## Fe2Pd3Pt3 in Fmmm, orthorhombic
DFT-HSE06 results
remark: not the ground state; doubtful: it includes the strain energy of another functional's geometry
ΔH_mix relative to FePd3 (Pm-3m) and FePt3 (Pm-3m): -4.995 meV/atom